Simulation summary

Q: What does HSE06 give for a neutral vacant Ta site (VTa) (site 3 of 3) in HfTa₃N₆ (P2₁/m) (40-atom cell)?
A: The density of electronic states g(E) within roughly 0.4 eV on either side of the Fermi level is 0.097 states/eV per atom.

Task: estimate the HSE06 result for a (110) slab of Pt₃Ag₅ (P4/mmm) (4.0 Å film).
Answer: workfunction 4.98 eV

Task: estimate the optB88-vdW result for As replacing N (AsN) (site 2 of 2) in cubic zinc nitride (1 in 16) (remark: doubtful: it includes the strain energy of another functional's geometry).
Answer: ΔE_sub 1.80 eV

Q: What does r2SCAN+rVV10 give for a (110) slab of CsInBr₃ (Fm3̄m) (12.1 Å film)?
A: The CBM depth below vacuum is 4.53 eV.

Q: What does PBEsol give for Au replacing Pt (AuPt) in Zr₂PtSi₂ (P4/mbm) (1 in 6)?
A: The density of electronic states g(E) within roughly 0.4 eV on either side of the Fermi level is 0.432 states/eV per atom.

Task: estimate the LDA result for BiSbSe₄ (P1̄) (remark: doubtful: it includes the strain energy of another functional's geometry).
Answer: enthalpy of mixing ΔH_mix from the C2/m end members SbSe₂ and BiSe₂ 0.518 meV atom⁻¹

Task: estimate the LDA result for Cr substituting for Mo in Mo3Pt2N (P4132) (1 in 12).
Answer: calculated E_LUMO − E_HOMO 0.000 eV

Task: estimate the optB88-vdW result for CoNi₅ (Cmmm) (remark: doubtful: it includes the strain energy of another functional's geometry).
Answer: ΔEf 0.00 eV/atom

Task: estimate the r2SCAN result for Ta replacing Sc (TaSc) in CaScTiPt₂ (I4̄m2) (1 in 5).
Answer: density of electronic states g(E) within roughly 0.4 eV on either side of the Fermi level 0.682 states/eV per atom

Task: estimate the r2SCAN+D3(BJ)-ATM result for Cl replacing Se (ClSe) (next to 4 Hg) in Hg₂ZnSe₃ (P3m1) (1 in 12) (remark: doubtful).
Answer: ΔE_sub -0.05 eV

Q: What does rev-vdW-DF2 give for a 2D sheet of ordered Hf₀.₈Zr₀.₂S₂ (C2/m) (2 layers)?
A: The cleavage energy Ecl is 0.35 J m⁻².

Task: estimate the PBEsol result for Au substituting for Ni (site 3 of 4) in Ni5Sb2 (P-1) (1 in 20) (remark: doubtful: the cells may differ in a second way, such as a distortion that only some of them made, so their differences needn't come from the stated change).
Answer: density of electronic states g(E) within roughly 0.4 eV on either side of the Fermi level 0.743 states/eV per atom

Task: estimate the r2SCAN result for C replacing N (CN) (site 2 of 8) in Hf₃Zr₄TiN₈ (P3m1) (12.5% C).
Answer: cell parameter a 3.155 angstrom, unit-cell edge length c 21.75 angstrom, mean dopant–neighbour distance over the 6 closest atoms 2.264 angstrom and volumetric strain based on volume per atom 1.081 %

Q: What does HSE06 give for HfRuPtSi2 (I-4m2) (remark: doubtful: it includes the strain energy of another functional's geometry)?
A: The ΔEf is -0.95 eV/atom.

Q: What does LDA give for neutral C in an interstitial position (Cᵢ) in CaCo₃B₂ (P6/mmm) (36-atom cell, from the pure elements) (remark: doubtful: it includes the strain energy of another functional's geometry)?
A: The formation energy E_f is 1.49 eV.

Task: estimate the LDA result for a (010) slab of Sc₆GeTe₅ (C2/m) (18.3 Å film).
Answer: density of electronic states g(E) within roughly 0.2 eV on either side of the Fermi level 0.713 states/eV per atom

Task: estimate the r2SCAN result for a (010) slab of La₃Al₃Si (Imm2) (6.6 Å film).
Answer: calculated bandgap 0.00 eV

Task: estimate the PBEsol result for a neutral Ba vacancy in BaOsO3 (Pm-3m) (35-atom cell, from the pure elements) (remark: doubtful).
Answer: formation energy E_f 4.36 eV

Task: estimate the PBEsol result for Y₃CuZn₂ (P4/mmm).
Answer: bulk modulus K 70 GPa

Task: estimate the HSE06 result for Zn replacing Pd (ZnPd) (site 1 of 2) in Co₃PtPd₂ (P3m1) (25% Zn) (remark: doubtful: the cells may be in different spin or electronic states, so their differences needn't come from the stated change).
Answer: density of electronic states g(E) within roughly 0.4 eV on either side of the Fermi level 0.396 states/eV per atom, degree of spin polarisation around EF -32.95 %, net magnetic moment of the simulation cell (spin only) 14.45 μB and largest atomic spin magnetic moment 2.399 μB

Q: What does LDA give for Se substituting for C in tetragonal YC2 (I4/mmm) (1 in 16) (remark: doubtful: it includes the strain energy of another functional's geometry)?
A: The ΔE_sub is 1.32 eV.

Task: estimate the LDA result for ZrSb (Cmcm) (remark: doubtful: it includes the strain energy of another functional's geometry).
Answer: ΔEf -0.77 eV/atom

Q: What does r2SCAN+D3(BJ)-ATM give for a neutral In vacancy (site 2 of 2) in In3Al2N5 (R-3m) (40-atom cell)?
A: The net magnetic moment of the simulation cell (spin only) is 3 μB and the largest atomic spin magnetic moment is 0.203 μB.

Task: estimate the LDA result for the (100) surface of BaMg2As2 (I4/mmm) (17.2 Å film) (remark: doubtful: it includes the strain energy of another functional's geometry).
Answer: specific surface energy 1.01 J m⁻²